DFT results

Q: What does DD-PBE0 on HSE06 geometries give for phosphorus substituting for aluminum in AlN (aluminum nitride) (charge +1, spin 1/2, about Cs symmetry, nucleus: Al with 4 N at 1.88 to 1.90 Å, 5.18 Å from the atom with the most spin, mean of 2 alike) (remark: this charge is never the stable one)?
A: The ²⁷Al nuclear quadrupole coupling constant (NQCC) is 1.83 MHz and the local spin population from Voronoi analysis is 0.003 electrons.

Task: estimate the a collision-limit estimate on r²SCAN-D4//PBE0-D3(BJ) with Lindemann falloff result for the gas-phase reaction vtms → Si(CH3)3 + CH2CH (vtms: vinyltrimethylsilane, SiC5H12) (remark: not checked against measurements).
Answer: upper bound on the rate constant as log10(k/s⁻¹), 300 °C, 100 Pa N$_2$ -16.0